Compound; Symmetry; Functional; B0 [GPa]
rhombohedral Y2IrNi3; R-3m; PET-OMat-S (machine-learned potential); 133